First-principles data

Y3O3S (R-3, No. 148) was studied in DFT (r2SCAN), where its elastic constant (C15) equals -4.5 GPa.
Mg2Pd4AuBi (R-3m, No. 166) was studied in DFT (r2SCAN), where its plasma frequency equals 4.88 eV, its rms Fermi velocity equals 6.65 ×10⁵ m/s, its resistivity times mean free path equals 14.3 ×10⁻¹⁶ Ω m², its lowest plasma frequency equals 3.85 eV, its highest plasma frequency equals 5.33 eV and its resistivity times mean free path along best axis equals 12.3 ×10⁻¹⁶ Ω m².
Within r²SCAN+rVV10, Y4PtTeSe2 (P2/m, No. 10) is found to have a states at the Fermi level of 0.55 per eV per atom.
In2Ga2Al (P4/mbm) was studied in DFT (r2SCAN), where its mean Bader charge (In) equals 0.18 e, its mean Bader charge (Ga) equals -0.48 e and its mean Bader charge (Al) equals 0.59 e.